O4TaTi (space group I41md, tetragonal)
functional: r²SCAN+U
remark: with a line 97% as strong at 302 cm⁻¹
ν (strongest IR line): 495 cm-1

Na6OTe2 (space group P-3m1, trigonal)
functional: r2SCAN
bulk modulus B0: 27 GPa